First-principles data

| Compound | Symmetry | System | Method | Remark | γ_surf [J m-2] |
|---|---|---|---|---|---|
| hexagonal Sc₃Ru₃BP₂ (101̄0) | P6̄2m, no. 189 | 16.9 Å thick | SevenNet-0 (machine-learned potential) | - | 1.63 |
| orthorhombic HfFeB₄ (110) | Cmmm, no. 65 | 11.1 Å thick | DFT-PBEsol | - | 3.48 |
| tetragonal Cs₂MoOCl₅ (100) | I4mm, no. 107 | 3.6 Å thick | DFT-HSE06 | - | 0.11 |
| tetragonal Hf₃Si₂ (101) | P4/mbm, no. 127 | 4.8 Å thick | rev-vdW-DF2 | doubtful: it includes the strain energy of another functional's geometry | 2.60 |
| Mn8N | Fm-3m | (111) surface, 16.5 Å film | PET-OMat-S (machine-learned potential) | - | 2.59 |
| tetragonal CeTiGe (100) | P4/nmm, no. 129 | 4.0 Å thick | DFT-PBEsol | - | 1.55 |
| cubic MgRuNiAl (110) | F4̄3m, no. 216 | 4.2 Å thick | optB86b-vdW | doubtful: it includes the strain energy of another functional's geometry | 1.86 |
| tetragonal SrMnSb₂ (100) | P4/nmm, no. 129 | 8.7 Å thick | DFT-PBEsol | not the ground state | 0.57 |